the reaction N2H4* → NH2NH* + H* on Mo(110) precovered with 4.5 N(CH3)2 per nm² (1.12 nm² cell) was studied in harmonic transition-state theory on RPBE//rev-vdW-DF2 (remark: the layer rearranges into a higher form than its reference, and a lower one may exist; any barrier to entering the layer is left out), where its log10 of the unblocked reaction probability per gas-surface encounter at 300 °C (no blocking by the layer) equals -12.8.